With ωB97X-D3(BJ), we obtain for the reactant complex of the gas-phase silylation Cu(dmap)2 + SiH2Cl2 → Cu(SiHCl2)(dmap) + Hdmap (doublet; Hdmap: 1-dimethylamino-2-propanol, dmap: 1-dimethylamino-2-propoxide) a ΔS(298 K, 1 bar) relative to separated reactants of -186.6 J/(mol K), a Cu···Cl separation in the additional bonding contact between the reactants of 2.61 Å, a Cu-Cl Mayer bond order (extra bond between the reactants) of 0.27, an O···Si separation in the additional bonding contact between the reactants of 1.90 Å, an O-Si Mayer bond order (extra bond between the reactants) of 0.56 and a q_Hirshfeld (first reactant fragment) of 0.33 e.

Calculations on an intermediate in the gas-phase ligand-exchange reaction TaH2I3 + BH3 → TaH3I2 + BH2I (singlet, with both the reactant and the product bonds) with ωB97X-D3(BJ) yield a ΔS(298 K, 1 bar) relative to separated reactants of -159.2 J/(mol K), a Ta···B separation in the additional bonding contact between the reactants of 2.31 Å, a Ta-B Mayer bond order (extra bond between the reactants) of 0.44, a Ta···H separation in the additional bonding contact between the reactants of 2.01 Å, a Ta-H Mayer bond order (extra bond between the reactants) of 0.29 and a q_Hirshfeld (first reactant fragment) of 0.09 e.

Calculations on the gas-phase adduct of Nb(NH2)F4 with NH3 preceding protonolysis to Nb(NH2)2F3 and HF (multiplicity = 1) with ωB97X-D3(BJ) yield a ΔS(298 K, 1 bar) relative to separated reactants of -133.7 J/(mol K) and a q_Hirshfeld (first reactant fragment) of -0.24 e.

With ωB97X-D3(BJ), we obtain for the reactant complex of the gas-phase protolysis Ir(CH2CHCHCH2)Cp + HCl → Ir(CH2CHCHCH2)Cl + CpH (multiplicity = 1) a ΔS(298 K, 1 bar) relative to separated reactants of -127.2 J/(mol K) and a q_Hirshfeld (first reactant fragment) of 0.10 e.

Calculations on the reactant complex of the gas-phase protolysis Cu(P(CH3)3)Cp + HCOOH → Cu(P(CH3)3)(HCOO) + CpH (singlet) with ωB97X-D3(BJ) yield a ΔS(298 K, 1 bar) relative to separated reactants of -153.5 J/(mol K) and a q_Hirshfeld (first reactant fragment) of 0.02 e.

With ωB97X-D3(BJ), we obtain for the gas-phase adduct of Ti(OH)Cl3 with H2O preceding protonolysis to Ti(OH)2Cl2 and HCl (multiplicity = 1) a ΔS(298 K, 1 bar) relative to separated reactants of -147.8 J/(mol K) and a q_Hirshfeld (first reactant fragment) of -0.18 e.

Calculations on the reactant complex of the gas-phase protolysis Ru(acac)3 + HCl → Ru(acac)2Cl + Hacac (doublet; Hacac: acetylacetone (enol), acac: acetylacetonate) with ωB97X-D3(BJ) yield a ΔS(298 K, 1 bar) relative to separated reactants of -128.0 J/(mol K), a q_Hirshfeld (first reactant fragment) of 0.09 e and a sum of atomic spin populations over the first reactant of 1.00.

With ωB97X-D3(BJ), we obtain for the product complex of the gas-phase ligand exchange Ir(hfac)(CO)2 + SiH2Cl2 → IrCl(CO)2 + SiH2ClOC(CF3)(CHC(CF3)(O)) (singlet; hfac: hexafluoroacetylacetonate) a ΔS(298 K, 1 bar) relative to separated reactants of -176.3 J/(mol K), an Ir···Cl separation in the additional bonding contact between the reactants of 2.40 Å, an Ir-Cl Mayer bond order (extra bond between the reactants) of 0.46 and a q_Hirshfeld (first reactant fragment) of 0.09 e.

With ωB97X-D3(BJ), we obtain for the reactant complex of the gas-phase ligand exchange NbH3Cp2 + AlCl3 → NbH2Cp2Cl + AlHCl2 (multiplicity = 1) a ΔS(298 K, 1 bar) relative to separated reactants of -170.8 J/(mol K), a Nb···Al separation in the additional bonding contact between the reactants of 3.22 Å, a Nb-Al Mayer bond order (extra bond between the reactants) of 0.30 and a q_Hirshfeld (first reactant fragment) of 0.37 e.

With ωB97X-D3(BJ), we obtain for the gas-phase adduct of SiH2I2 with HN(CH3)2 preceding protonolysis to SiHI2N(CH3)2 and H2 (multiplicity = 1) a ΔS(298 K, 1 bar) relative to separated reactants of -161.8 J/(mol K) and a q_Hirshfeld (first reactant fragment) of -0.27 e.

Calculations on the exit-channel complex of the gas-phase Co(CH2CHCH2)(CO)3 + Al(C2H5)3 → Co(C2H5)(CO)3 + Al(CH2CHCH2)(C2H5)2 ligand exchange (multiplicity = 1) with ωB97X-D3(BJ) yield a ΔS(298 K, 1 bar) relative to separated reactants of -209.9 J/(mol K), a Co···Al separation in the additional bonding contact between the reactants of 2.46 Å, a Co-Al Mayer bond order (extra bond between the reactants) of 0.45, a C···Al separation in the additional bonding contact between the reactants of 2.65 Å, a C-Al Mayer bond order (extra bond between the reactants) of 0.13 and a q_Hirshfeld (first reactant fragment) of 0.11 e.

With ωB97X-D3(BJ), we obtain for the reactant complex of the gas-phase protolysis Hf(N(CH3)2)3Cp + HCOOH → Hf(N(CH3)2)2(HCOO)Cp + HN(CH3)2 (singlet) a ΔS(298 K, 1 bar) relative to separated reactants of -180.6 J/(mol K) and a q_Hirshfeld (first reactant fragment) of 0.16 e.

With ωB97X-D3(BJ), we obtain for the product complex of the gas-phase protolysis AlHCl2 + H2 → AlH2Cl + HCl (singlet) a ΔS(298 K, 1 bar) relative to separated reactants of -92.6 J/(mol K) and a q_Hirshfeld (first reactant fragment) of 0.01 e.

With ωB97X-D3(BJ), we obtain for the reactant complex (RC) of the oxidative addition RuH2(PF3)3(g) + HI(g) → RuH3I(PF3)3(g) (multiplicity = 1) a ΔS(298 K, 1 bar) relative to separated reactants of -148.3 J/(mol K) and a q_Hirshfeld (first reactant fragment) of -0.21 e.

Calculations on the reactant complex of the gas-phase oxidative addition Rh(EtCp)(CO) + HF → RhH(EtCp)F(CO) (multiplicity = 1) with ωB97X-D3(BJ) yield a ΔS(298 K, 1 bar) relative to separated reactants of -120.3 J/(mol K) and a q_Hirshfeld (first reactant fragment) of -0.11 e.

Calculations on the reactant complex of the gas-phase ligand exchange Cu(iPr-amd) + SiH2Cl2 → CuH + SiHCl2N(C(CH3)(NCH(CH3)2))(CH(CH3)2) (singlet; iPr-amd: N,N'-diisopropylacetamidinate) with ωB97X-D3(BJ) yield a ΔS(298 K, 1 bar) relative to separated reactants of -191.9 J/(mol K), a Cu···Cl separation in the additional bonding contact between the reactants of 2.20 Å, a Cu-Cl Mayer bond order (extra bond between the reactants) of 0.59 and a q_Hirshfeld (first reactant fragment) of 0.33 e.

With ωB97X-D3(BJ), we obtain for the precursor complex in the gas-phase ligand metathesis of WH(O)Cl3 with BH3 giving WH2(O)Cl2 and BH2Cl (multiplicity = 1) a ΔS(298 K, 1 bar) relative to separated reactants of -164.1 J/(mol K), a W···B separation in the additional bonding contact between the reactants of 2.42 Å, a W-B Mayer bond order (extra bond between the reactants) of 0.26, an O···B separation in the additional bonding contact between the reactants of 1.49 Å, an O-B Mayer bond order (extra bond between the reactants) of 0.72 and a q_Hirshfeld (first reactant fragment) of 0.13 e.

With ωB97X-D3(BJ), we obtain for the reactant complex of the gas-phase ligand exchange W((CH3)3CN)2(N(CH3)2)2 + AlH3 → WH((CH3)3CN)2(N(CH3)2) + AlH2(N(CH3)2) (multiplicity = 1) a ΔS(298 K, 1 bar) relative to separated reactants of -188.6 J/(mol K), a W···Al separation in the additional bonding contact between the reactants of 2.86 Å, a W-Al Mayer bond order (extra bond between the reactants) of 0.22, a N···Al separation in the additional bonding contact between the reactants of 1.89 Å, a N-Al Mayer bond order (extra bond between the reactants) of 0.76 and a q_Hirshfeld (first reactant fragment) of 0.21 e.

Calculations on the reactant complex of the gas-phase abstraction Al(CH3CH(CH3)O)(CH3)2 + H → Al(CH3C(CH3)O)(CH3)2 + H2 (S = 1/2) with ωB97X-D3(BJ) yield a ΔS(298 K, 1 bar) relative to separated reactants of -93.9 J/(mol K), an Al···H separation in the additional bonding contact between the reactants of 1.60 Å, an Al-H Mayer bond order (extra bond between the reactants) of 0.95, a q_Hirshfeld (first reactant fragment) of 0.18 e and a sum of atomic spin populations over the first reactant of 0.97.